DFT results

formula & system & method & remark & IIR per cell (in-plane, x + y) [km/mol] \\
\hline
low-cristobalite SiO2(101) (single-silanol coverage: 4.9 nm⁻²) & band of the rock of CH3 bonded to Si (the highest in wavenumber of 3 such; 3 modes per cell) at the reacting site before the step O-SiMe3* + MgCp2 → O-Mg(C5H5)* + Si(C5H5)Me3 (earlier: SiMe3(NMe2) binds at O-H and loses NMe2 as HNMe2), in-plane cell area of 1.6 nm² & DFT-PBEsol & not checked against measurements; rough, from few k-points & 370 \\